Calculated properties

LaPPd$_{2}$Sb(1 0 0) surface (P4/nmm, tetragonal), 8.9 Å thin film / r2SCAN / surface energy 0.95 J/m²
Ta4W3Mo4 (C2/m), (100) surface, 14.3 Å film / PBEsol / surface energy 3.43 J/m²
Pt$_{7}$Sn$_{3}$(1 0 0) surface (C2/m, monoclinic), 15.2 Å thin film / HSE06 (remark: doubtful: it includes the strain energy of another functional's geometry) / surface energy 1.08 J/m²
CoNi5 (P4/mmm), (101) surface, 11.9 Å film / PBEsol / surface energy 2.72 J/m²
AgBaMg(1 0 0) surface (P4/nmm, tetragonal), 11.7 Å thin film / r²SCAN+SOC / surface energy 0.55 J/m²
LaRhP (I41md), (110) surface, 7.2 Å film / r2SCAN / surface energy 1.17 J/m²
PdZn$_{5}$(0 1 0) surface (Amm2, orthorhombic), 7.0 Å thin film / HSE06 (remark: doubtful: it includes the strain energy of another functional's geometry) / surface energy 1.01 J/m²
EuSn$_{2}$Zn$_{2}$(1 0 0) surface (P4/nmm, tetragonal), 4.5 Å thin film / PBEsol / surface energy 0.71 J/m²